Q: What does r2SCAN give for the (010) surface plane of La₂WN₄ in Fddd (t_film = 13.3 Å)?
A: The surface energy is 1.39 J/m2.

Q: What does PBEsol give for Ta₂Nb₅ in R3̄m?
A: The lowest optical phonon at the zone centre (negative if imaginary) is 89.38 cm⁻¹.

Task: estimate the r2SCAN result for Sc4Rh2CoZn in R-3m.
Answer: density of states within about 0.4 eV of the Fermi level 0.508 states/eV per atom

Task: estimate the r2SCAN result for Ag3SiTe4 in Pmn21.
Answer: formation energy -0.09 eV/atom

Q: What does r2SCAN give for CaHfCu₄Al₂ in P6̄m2?
A: The lattice constant a is 4.232 Å and the lattice constant c is 8.501 Å.

Q: What does HSEsol give for Pt substituting for Ag in Sr6AgCu in P-31c (1 in 4)?
A: The density of states within about 0.4 eV of the Fermi level is 0.727 states/eV per atom.

Q: What does N12 give for Mg_In (site 1 of 2) in CaIn₆Sn in P4/mmm (1 out of 24)?
A: The substitution energy is 0.11 eV.

Task: estimate the mBEEF result for the (11-20) surface of KScSe2 in R3m (9.8 Å film).
Answer: calculated smallest direct gap 1.908 eV

Task: estimate the OFR2 result for Cd_Ir in Cr₃Ir in Pm3̄n (1 out of 8).
Answer: density of states within about 0.4 eV of the Fermi level 1.316 states/eV per atom

Q: What does WC give for Cuᵢ× in GeSe in Cm (30-atom supercell, Ge-rich conditions) (remark: doubtful: it includes the strain energy of another functional's geometry)?
A: The formation energy is 1.10 eV.

Q: What does PBEsol give for Li₂MgCoF₆ in R3?
A: The shear modulus (Hill average) is 37.93 GPa, the Young's modulus (Hill average) is 97.88 GPa, the elastic constant C11 is 129.5 GPa, the elastic constant C12 is 54.20 GPa, the elastic constant C13 is 52.11 GPa and the elastic constant C33 is 124.6 GPa.

Q: What does WC give for the (100) surface plane of Co₂PtNi in I4/mmm (t_film = 5.4 Å)?
A: The work function is 4.80 eV.

Q: What does HSE06 give for C_F (2-fold site) in CaAg₅F₈ in I4̄ (1 out of 16)?
A: The density of states within about 0.4 eV of the Fermi level is 0.112 states/eV per atom.

Q: What does PBEsol give for the (101̄0) surface plane of LaScPd₂Ga₂ in P3̄m1 (t_film = 11.5 Å) (remark: doubtful)?
A: The density of states within about 0.2 eV of the Fermi level is 0.808 states/eV per atom.

Q: What does LDA give for NbAg in Pm3̄m?
A: The energy of mixing from Nb and Ag in the Im-3m structure is 495.8 meV/atom.

Task: estimate the HISS+SOC result for the (010) surface plane of LaPSe in Pnma (t_film = 11.6 Å) (remark: doubtful: the gap is so narrow that the bands may be crossed or inverted).
Answer: calculated band gap 0.13 eV

Q: What does LDA give for Sb_Al× (site 4 of 5) in InAl₅P₅Sb in Cm (36-atom supercell)?
A: The calculated widest gap near the Fermi level is 0.359 eV and the calculated gap between filled and empty levels is 0.359 eV.

Q: What does r2SCAN give for Cu₃AgAl₄O₈ in R3̄m?
A: The formation energy is -2.25 eV/atom.

Q: What does r2SCAN give for the (010) surface of Pb3Sn2S5 in C2/m (8.2 Å film)?
A: The electron affinity is 3.31 eV.

Q: What does PET-MAD-S 1.6 (machine-learned potential) give for the (110) surface of Sc5Pt4Ga in P4/mmm (4.6 Å film)?
A: The surface energy is 1.16 J/m2.

Task: estimate the HSE12s result for the (100) surface plane of Pt₂CuIn in I4/mmm (t_film = 6.0 Å) (remark: doubtful: it includes the strain energy of another functional's geometry).
Answer: surface energy 1.53 J/m2

Task: estimate the OFR2 result for Re_Ru in B2 RuAl in Pm3̄m (1 out of 16).
Answer: density of states within about 0.4 eV of the Fermi level 0.729 states/eV per atom

Task: estimate the r2SCAN+rVV10 result for Sn_Pd in B2 PdIn (1 out of 16).
Answer: substitution energy 2.64 eV

Q: What does PBEsol+DMFT give for Pd_Ir in CaZrIr₄Si₄ in P4/mmm (1 out of 12)?
A: The largest lasting moment of a d shell in the paramagnet is 0.031 μB and the largest instantaneous moment of a d shell is 0.755 μB.

Q: What does LDA give for the (100) surface plane of BaMgZnGa₂ in I4̄m2 (t_film = 9.1 Å)?
A: The work function is 3.49 eV.

Task: estimate the PBEsol result for the (0001) surface plane of C40 NbGe₂ (t_film = 9.0 Å).
Answer: surface energy 2.02 J/m2

Task: estimate the r2SCAN result for the (010) surface plane of YbBr₂ in Pnnm (t_film = 16.9 Å).
Answer: surface energy 0.30 J/m2

Task: estimate the AM05 result for La₃In₂Ge in P3̄m1.
Answer: calculated band gap 0.00 eV

Q: What does HSE06 give for the (010) surface of Ti3Mo2Pt in Cmmm (6.6 Å film)?
A: The density of states within about 0.2 eV of the Fermi level is 0.789 states/eV per atom.

Q: What does PBEsol give for Pd2Ag7 in P-62m?
A: The density of states within about 0.4 eV of the Fermi level is 0.312 states/eV per atom.

Q: What does LDA give for V_Sb× (site 3 of 3) in InGa₅As₃Sb₃ in Pmm2 (24-atom supercell)?
A: The calculated gap between filled and empty levels is 0.000 eV.

Q: What does r2SCAN+SOC give for the (100) surface of LaIr2GeSi in I4mm (12.4 Å film)?
A: The work function is 4.17 eV.